V_In near the Al₂O₃/In-terminated InP(001) interface, 1.2 Å into the InP from interface 1, the upper cation-terminated (001) face of InP against Al2O3, at a site bonded to 2 O + 2 P by HSE06 hybrid DFT (remark: one site in one model; one charge is only metastable; this method missed its lab check) → thermodynamic charge-state transition energy (-1/-2) from the valence band top of InP 1.73 eV, CTL (-1/-2) depth below the InP CBM -0.41 eV, E_t − E_v (-1/-2), a-Al₂O₃ 3.46 eV, trap depth below the conduction band of amorphous Al₂O₃, -1/-2 transition 1.98 eV, thermodynamic charge-state transition energy (-1/-3) from the valence band top of InP 1.68 eV, CTL (-1/-3) depth below the InP CBM -0.36 eV